We ran DFT (r2SCAN) on Ga3 Hf3 In2 (P-6m2, hexagonal) and found that its theoretical band gap is 0.00 eV.
We ran SevenNet-0 (machine-learned potential) on Co1 Pt1 Rh1 Ru1 (P4mm, tetragonal) and found that its volume is 14.3 Å³ per atom.
When a sheet of ordered In0.5Ga0.5Se (under an in-plane biaxial strain of +0.75%) is calculated with optB86b-vdW (remark: doubtful), the valence band maximum below the vacuum level is 5.97 eV.
In the lab, CdI2 (phase not stated) shows a band gap of 3.48 eV. When 6H-cadmium iodide (P-3m1, trigonal) is calculated with DFT (LDA), the theoretical band gap is 1.97 eV.